Calculated properties

tetragonal IrRhSrGe2 (#119) by PET-OMat-S (machine-learned potential) -> enthalpy of formation -0.7 eV/atom
tetragonal Ga2RhV5 (#115) by PBEsol -> enthalpy of formation -0.4 eV/atom